CsRb2SbCl6 (space group R3) by r²SCAN+rVV10 => average Bader volume of Cs 38.0 Å3, average Bader volume of Rb 28.8 Å3, average Bader volume of Sb 19.1 Å3, average Bader volume of Cl 36.7 Å3